We ran HSE06 ΔSCF on r2SCAN+rVV10 geometries on a surface O atom (bonded to 2 Ti, and to Mg of the adsorbate; level with the adsorbate-free surface's top heavy atom; one of 2 alike) beside intact adsorbed MgCp2 on clean anatase TiO2(101) (adsorbate coverage of 0.86 per nm²) (remark: its lab check passed, but had no case like this; partly dissociated, with a bond stretched by over 18%) and found that its binding energy E_b of the oxygen 1s level with respect to the vacuum level of the surface without adsorbates (calibrated to one measured line) is 535.59 eV and its O 1s binding energy shift relative to the substrate peak is -0.06 eV.
When a surface Hf atom (bonded to 4 O and 2 F, and to N of the adsorbate; 0.9 Å below the adsorbate-free surface's top heavy atom) beside intact adsorbed SiMe3(NMe2) on F-terminated monoclinic HfO2(001) (7.6 bridging F/nm²) (adsorbate coverage of 0.95 per nm²) is calculated with r2SCAN+rVV10 (remark: one of several forms of this termination; the surface is metastable, as it has a lower form), the shortest Hf–O bond length is 1.93 angstrom, the largest bonded Hf–O distance is 2.33 angstrom, the shortest Hf–F bond length is 2.10 angstrom, the largest bonded Hf–F distance is 2.15 angstrom and the bond length between surface Hf and adsorbate N is 2.49 angstrom.
We ran r2SCAN on Ga_i in amorphous La2Si2O7 (charge state q = +2, lowest-energy site per supercell, averaged over supercells) (remark: a learned potential made the glass) and found that its net atomic charge of Ga from Bader analysis is 1.34 e and its total magnetization is 1 Bohr magnetons.
We ran ωB97X-D3(BJ) on gaseous YCl3(thf)⁺ (doublet, cation of: trichloro(tetrahydrofuran)yttrium) and found that its widest Cl–Y–O angle is 110 degrees.
We ran HSE06 on Zn incorporated on the Zr sublattice in baddeleyite (ZrO2) (M_tot = 0 μ_B at q = 0, M_tot = 1 μ_B at q = -1) (remark: one charge is never the lowest (negative U); one vibration describes it poorly; the host also self-traps holes; from an extrapolated curve; such barriers missed their lab check, and real ones can be far lower) and found that its hole capture barrier from Marcus theory (initial charge state -1) is 0.24 eV.
We ran ωB97M-V//ωB97X-D3(BJ) on the gas-phase ion-pair formation e⁻ + CoFCl(tmeda) → CoF(tmeda)⁺ + Cl⁻ + e⁻ (tmeda: tetramethylethylenediamine) (remark: not checked against measurements) and found that its reaction threshold energy from thermochemistry at 0 K is 6.26 eV.
When the etch step CCl4(g) → CCl3 (on 2 Al) + Cl (on 1 Al), where the CCl3 is held only through its Cl, with no bond from its C to the surface (CCl4 breaking its C-Cl bond) on uncovered AlN (10-10) crystal face (lateral cell size: 0.93 nm²) is calculated with rev-vdW-DF2//r2SCAN+rVV10 (remark: not checked against measurements; a far lower form of the product probably exists), the reaction energy from separated reactants to product is -0.92 eV.
When vanadium incorporated on the Ti sublattice in rhombohedral BaTiO3 is calculated with r2SCAN, the Bader charge of the V atom in charge state +1 is 2.32 e, the Bader charge of the V atom in charge state 0 is 2.16 e, the Bader charge of the V atom in charge state -1 is 1.95 e and the Bader charge of the V atom in charge state -2 is 1.76 e.
When Li on Ga's site next to interstitial F in wurtzite GaN (P63mc) (charge -2, spin 1/2, about Cs symmetry, nucleus: F with 1 Li at 1.76 Å, part of the defect, 2.18 Å from the atom with the most spin) is calculated with r2SCAN on HSE06 geometries, the Voronoi spin population of the atom is 0.088 electrons.
We ran LDA on 2 Zn_Mg in 16-formula-unit wurtzite MgO (single quasirandom configuration, fully relaxed at zero pressure) (remark: not checked against measurements; the wurtzite cell's phonons weren't tested) and found that its total energy referenced to the rock-salt polymorph is 134.6 meV per formula unit.
We ran optB88-vdW//rev-vdW-DF2 on the reaction COH* → OH* + C* on Ir(100) (remark: the same calculation in rev-vdW-DF2 missed its lab check) and found that its E_a from the adsorbed reactant is 1.32 eV.
When a shorted metal-ferroelectric-metal structure of Pca2_1 ZrO2(001) with Mo(110) as top and bottom electrodes (8 cation planes thick, bcc Mo strained to fit the film, abrupt single-domain model, polarization counted from cubic fluorite, with 1/2 O removed for each outermost cation at its top interface, polarized away from the top interface, at the interface that the polarization points away from) is calculated with r2SCAN+rVV10 (remark: not checked against measurements), the interface distance d from the film's terminal cations to the electrode's first atomic layer is 2.72 angstrom, the buckling of the interfacial electrode plane is 0.28 angstrom, the σ_Bader (electrode half next to the interface) is -0.35 e/nm², the average Bader charge per O atom in the film's outermost O layer is -1.26 e and the maximum vertical offset Δz of the film's O from its outermost cations (positive toward the electrode) is 1.32 angstrom.